DFT results

bct indium, -1.5% biaxial strain in the (100) plane / rev-vdW-DF2 (remark: doubtful) / strain energy per atom: 2.238 meV/atom
ordered In₀.₄Al₀.₆As₀.₄Sb₀.₆ (space group #160), -4.5% biaxial strain in the (0001) plane / optB86b-vdW / strain energy per atom: 44.86 meV/atom / average in-plane stress (σxx + σyy)/2 (tensile > 0): -5.726 GPa
AgCuF6 (space group R-3), +1.2% biaxial strain in the (11-20) plane / SevenNet-0 (machine-learned potential) / strain energy per atom: 0.623 meV/atom / average in-plane stress (σxx + σyy)/2 (tensile > 0): 0.589 GPa
AsGa₂InP₂ (space group #119), +3.6% biaxial strain in the (001) plane, other dimensions held / BEEF-vdW / strain energy per atom: 24.45 meV/atom / average in-plane stress (σxx + σyy)/2 (tensile > 0): 4.268 GPa